Na₂RbAsF₆ (space group Fm3̄m) / G0W0+BSE / median energy of optical transitions: 8.861 eV
Sc₂Se₂Te (space group Immm), under biaxial strain of +1% in the (001) plane / r²SCAN / conduction-band effective mass: 0.61 m₀
TaMnIr₆ (space group P4/mmm) / PBEsol+DMFT / highest long-lived on-site d-electron moment in the paramagnetic (PM) phase: 3.114 μ_B / largest instantaneous d-shell magnetic moment: 3.417 μ_B
A-La₂O₃, under biaxial strain of +1% in the (112̄0) plane / GGA-PBEsol / static k value: 27.4; vs lab value: unstrained La2O3 (hexagonal, P-3m1): static permittivity 30
TiTe₃ (space group P4/mmm), under biaxial strain of +2% in the (110) plane / r²SCAN / theoretical band gap: 0.00 eV
CrPt₄ (space group I4/m) / SevenNet-l3i5 (machine-learned potential) (remark: not the ground state) / lowest zone-centre optic mode frequency (negative when imaginary): 67.55 cm⁻¹
La₅Ag₄Cd (space group P4/mmm), under biaxial strain of -1% in the (001) plane / GGA-PBEsol (remark: doubtful) / strain energy: 0.638 meV per atom
Na₂ThSb₂ (space group P3̄m1), applied [11̄00]–[112̄0] shear of +0.75% / SevenNet-0 (machine-learned potential) / strain energy: 0.072 meV per atom / shearing stress (τ): 0.096 GPa